Calculated properties

monoclinic Al2B3P5(010) in Cm, 5.1 Å film
functional: LDA
ionization energy: 5.2 eV